Computed values

We ran vdW-DF2 on MeCHO adsorbed on Ru(0001), with a quarter layer of O in hcp hollows (2×2) (molecular adsorption, coverage 0.99 nm⁻²) and found that its shortest O(adsorbate)-Ru(surface) bond length is 2.23 Å.